Computed values

* tetragonal Sc₄SiTe₃ in I4/mmm, (100) surface, 5.7 Å film: DFT (r2SCAN) vacuum work function 3.64 eV
* Hf3TiO8 in P-43m, P substituting for O (3-fold site), 1 in 16: DFT (PBEsol) (remark: doubtful) calculated widest band gap in the vicinity of the Fermi level 0.582 eV
* triclinic AlGa₃N₂P₂ in P1, neutral phosphorus vacancy (V_P) (site 4 of 4), 32-atom cell, from the pure elements: TM (remark: doubtful: it includes the strain energy of another functional's geometry) ΔE_f 2.28 eV
* tetragonal Ca₄In₅Y in P4/mmm, (110) surface, 10.7 Å film: SOGGA vacuum work function 3.34 eV